| Crystal | Symmetry | System | Method | Remark | Result |
|---|---|---|---|---|---|
| Pt9Sc5Si7 | P-6 | after r2SCAN structural relaxation | LAK | - | average carrier speed at the Fermi level 2.81 ×10⁵ m/s |
| Si(111) with a monolayer of hydrogen (one H bound to each top Si) | - | reaction Si-H* + BCl3 → Si-BCl2* + HCl (ligand exchange on a hydrogen-ended surface), 1.15 nm² supercell | transition-state theory on HSE06-D3(BJ)//r2SCAN+rVV10 | not checked against measurements | log10 of the rate constant (s⁻¹) for reaction from the adsorbed state at 300 °C -1.1; log10 of the rate constant (s⁻¹) for reaction from the adsorbed state at 400 °C 0.9 |